Calculated properties

At the r2SCAN level, PbCl2 (#136) shows a density of 4.583 g/cm³, a mean distance to the nearest neighbour of 2.889 Å, a lattice constant a of 6.745 Å, a lattice constant c of 4.429 Å and a mean distance from the Pb site to its 6 nearest neighbours of 2.900 Å. Measurements on PbCl2 (Pnma) find a density of 5.85 g/cm³ (293 K).
According to PBE, BaPbTi2O6 (Pmm2) has a density of 6.416 g/cm³, a mean distance to the nearest neighbour of 2.025 Å, a lattice constant a of 3.908 Å, a lattice constant b of 7.806 Å and a mean distance from the Ba site to its 8 nearest neighbours of 2.779 Å.
At the PBE level, Hf2NbN3 (P-3m1) shows a density of 11.96 g/cm³, a mean distance to the nearest neighbour of 2.232 Å, a lattice constant a of 3.187 Å, a lattice constant c of 7.764 Å and a mean distance from the Nb site to its 6 nearest neighbours of 2.257 Å.
At the LDA level, W2VN3 (#155) (R32 site ordering, fraction of unlike pairs = 42%) shows a density of 13.68 g/cm³, a mean distance to the nearest neighbour of 2.104 Å, a lattice constant a of 4.843 Å and a lattice constant c of 16.52 Å.
At the PBEsol level, Ni4PtIrFe2 (#25) shows a density of 12.89 g/cm³, a mean distance to the nearest neighbour of 2.492 Å, a lattice constant a of 3.590 Å, a lattice constant b of 3.672 Å, a lattice constant c of 7.172 Å and a mean distance from the Ir site to its 12 nearest neighbours of 2.583 Å.
According to PBEsol, NbN (Fm-3m) has a density of 8.501 g/cm³, a lattice constant a of 4.371 Å and a mean distance from the Nb site to its 6 nearest neighbours of 2.186 Å. In the lab, it shows a density of 8.3 g/cm³ (δ, cubic) and a = 4.39 Å (δ, cubic).
At the PBE level, Ni3IrSi2 (#164) shows a density of 10.06 g/cm³, a mean distance to the nearest neighbour of 2.381 Å, a lattice constant a of 3.947 Å, a lattice constant c of 5.191 Å and a mean distance from the Ir site to its 14 nearest neighbours of 2.647 Å.
At the PBEsol level, ZnMgO2 (#8) (Cm site ordering, fraction of unlike pairs = 50%) shows a density of 4.261 g/cm³, a mean distance to the nearest neighbour of 1.968 Å, a lattice constant a of 11.76 Å, a lattice constant b of 3.270 Å, a lattice constant c of 7.621 Å and a β of the conventional cell of 103.8 °.
According to PBE+D3(BJ), Td-WSe2 has a density of 9.259 g/cm³, a mean distance to the nearest neighbour of 2.548 Å, a lattice constant a of 3.288 Å, a lattice constant b of 5.909 Å, a lattice constant c of 12.62 Å and a mean distance from the Se site to its 3 nearest neighbours of 2.572 Å. In experiments on WSe2 (2H, P63/mmc), the density is 9.35 g/cm³.
At the r2SCAN level, AlInY3N5 (#8) shows a density of 5.942 g/cm³, a mean distance to the nearest neighbour of 2.145 Å, a lattice constant a of 10.33 Å, a lattice constant b of 4.774 Å, a lattice constant c of 7.194 Å and a β of the conventional cell of 131.1 °.
At the PBEsol level, HgMg5S6 (#156) shows a density of 3.094 g/cm³, a mean distance to the nearest neighbour of 2.458 Å, a lattice constant a of 4.052 Å, a lattice constant c of 19.42 Å and a mean distance from the Mg site to its 4 nearest neighbours of 2.453 Å.
At the PBE level, L11 NiCu (R-3m) shows a density of 8.954 g/cm³, a mean distance to the nearest neighbour of 2.515 Å, a lattice constant a of 2.515 Å, a lattice constant c of 12.41 Å and a shortest distance from Ni to another atom of 2.515 Å.